{"formula": "orthorhombic IrNiSi2", "sg": "#31", "case": "(100) slab, d_slab = 7.0 Å", "xc": "LDA", "surface energy per unit area [J/m²]": 2.58}